First-principles data

[r2SCAN+rVV10] Bi4 Ca4 Sr3 (Immm, no. 71): Drude plasma frequency = 1.49 eV, vF,rms = 3.05 ×10⁵ m/s, resistivity–mean free path product (ρλ) = 72.2 ×10⁻¹⁶ Ω m², lowest Drude plasma frequency = 0.45 eV, maximum Drude plasma frequency = 1.86 eV, resistivity–mean free path product along the best axis = 47.7 ×10⁻¹⁶ Ω m²
[DFT (r2SCAN)] B1 Co1 Mo1 (Pnma, no. 62): Drude plasma frequency = 1.94 eV, vF,rms = 2.50 ×10⁵ m/s, resistivity–mean free path product (ρλ) = 35.6 ×10⁻¹⁶ Ω m², lowest Drude plasma frequency = 1.69 eV, maximum Drude plasma frequency = 2.27 eV, resistivity–mean free path product along the best axis = 26.3 ×10⁻¹⁶ Ω m²
[DFT (r2SCAN)] Ba3Pt3In (C2/m): Drude plasma frequency = 2.22 eV, vF,rms = 3.44 ×10⁵ m/s, resistivity–mean free path product (ρλ) = 38.7 ×10⁻¹⁶ Ω m², lowest Drude plasma frequency = 1.94 eV, maximum Drude plasma frequency = 2.40 eV, resistivity–mean free path product along the best axis = 33.6 ×10⁻¹⁶ Ω m²
[DFT (r2SCAN)] Ge1 P3 (R-3m, no. 166): Drude plasma frequency = 4.32 eV, vF,rms = 8.05 ×10⁵ m/s, resistivity–mean free path product (ρλ) = 22.2 ×10⁻¹⁶ Ω m², lowest Drude plasma frequency = 3.84 eV, maximum Drude plasma frequency = 5.16 eV, resistivity–mean free path product along the best axis = 16.3 ×10⁻¹⁶ Ω m²